Computed values

Nb2ScLuSi2 (space group P2_1/m)
functional: hybrid DFT (HSE06)
remark: doubtful: it includes the strain energy of another functional's geometry
E − E(P4mm ordering): -3.888 meV/atom